{"formula": "gas-phase dissociative electron attachment e⁻ + toluene → CH2Ph + H⁻", "xc": "B2GP-PLYP-D3(BJ)//ωB97X-D3(BJ)", "remark": "not checked against measurements; spin-contaminated", "thermochemical threshold Eth(0 K) [eV]": 3.38}
{"formula": "amorphous In-Ga-Zn oxide (In:Ga:Zn = 1:3:2)", "case": "Ga atom (bonded to 5 O; 3.48 Å from the defect) at an O vacancy holding two H (charge 0; as two H on metals; the missing O was bonded to 1 Ga and 3 Zn; nearest metals Ga at 1.8 Å, Zn at 2.0 Å, Zn at 2.2 Å, Zn at 2.2 Å and Ga at 3.0 Å)", "xc": "r²SCAN", "remark": "such values missed their lab check; a learned potential made the glass", "C_Q(⁷¹Ga) [MHz]": -20.3, "electric field gradient asymmetry parameter": 0.72}